DFT results

With r2SCAN, for the best-conducting or the mean polarisation, we obtain for B$_{4}$HfTa (P6/mmm, hexagonal) (remark: above a zero of ε1 at 2.79 eV that is too damped to count) an energy of the first plasmon for the polarisation of highest conductivity or averaged over polarisations of 23.07 eV.

Calculations on AlCaSi$_{3}$ (P3m1, trigonal) with r2SCAN, from the optical spectrum yield a plasma frequency of the Drude term of 4.93 eV.

Calculations on BeN$_{2}$Th (Cmc2$_{1}$, orthorhombic) with r2SCAN+rVV10 yield a mean atomic volume of 14.0 Å3/atom.

With r2SCAN, we obtain for LiSbF$_{6}$ (lithium hexafluoroantimonate) (R-3, rhombohedral) a mean atomic volume of 12.7 Å3/atom.